Simulation summary

PET-OMat-S (machine-learned potential) predicts that B2 SiCo(110) (9.8 Å thick) has a surface energy of 0.81 J m⁻². revPBE gives cubic Bi<sub>7</sub>Si in Pm-3m an average DOS within approximately ±0.4 eV of the Fermi level of 0.568 states/eV per atom. DFT (r2SCAN) gives monoclinic RuNiPtAl<sub>3</sub> in C2/m an average DOS within approximately ±0.4 eV of the Fermi level of 0.355 states/eV per atom and an E<sub>mix</sub> (ref. RuNi<sub>2</sub>Al<sub>3</sub> and RuPt<sub>2</sub>Al<sub>3</sub>, both Cmmm) of 7.280 meV per atom. DFT (r2SCAN) predicts that monoclinic ordered Hf<sub>0.25</sub>Zr<sub>0.25</sub>Ti<sub>0.5</sub>Si<sub>2</sub> in Cm has a crystal density of 5.318 g cm⁻³, an avg. NN distance r<sub>NN</sub> of 2.522 angstrom, a cell length a of 7.196 angstrom, a b-axis length of 7.209 angstrom, a cell parameter along the c axis of 7.328 angstrom and a lattice angle β of the conventional cell of 104.2 degrees. AM05 gives monoclinic NiCu(001) in C2/m (8.4 Å thick) (remark: doubtful: it includes the strain energy of another functional's geometry) a surface energy of 2.51 J m⁻². As measured, bulk Te (hexagonal, P3121) has a band gap of 0.33 eV. revTPSS predicts that t-tellurium(10-11) (14.8 Å thick) has a calculated bandgap energy of 0.00 eV. PET-MAD-S 1.6 (machine-learned potential) predicts that the (11-20) surface of InAl4P2As3 in R3m (6.0 Å film) has a surface energy of 0.84 J m⁻². PBE+D3(BJ) predicts that an atomically thin sheet of monoclinic ordered Sn<sub>0.5</sub>Ge<sub>0.5</sub>SSe in Pm (2-layer stack) (remark: doubtful) has a CBM depth below vacuum of 5.41 eV. DFT (PBE) gives the (100) surface of LaGeSi in I-4m2 (6.4 Å film) a surface energy of 0.91 J m⁻². DFT (PBEsol) predicts that the Cl<sub>O</sub> defect (site 6 of 8) in monoclinic ordered Hf<sub>0.5</sub>Ti<sub>0.5</sub>VO<sub>4</sub> in Pm (12.5% Cl-doped) has an average DOS within approximately ±0.4 eV of the Fermi level of 0.248 states/eV per atom, a spin polarization near E<sub>F</sub> of 95.95 %, a total spin moment per cell of 3 μB and a maximum site-projected spin moment of 1.628 μB. DFT (LDA) predicts that the (111) facet of Ge (germanium) (H-capped slab of thickness 16.4 Å) has a calculated bandgap energy of 0.47 eV. optB88-vdW gives rhombohedral SnSb<sub>2</sub>S<sub>2</sub>Te<sub>2</sub> in R3m a lowest ω<sub>opt</sub>(Γ) (< 0 if imaginary) of 25.84 cm⁻¹.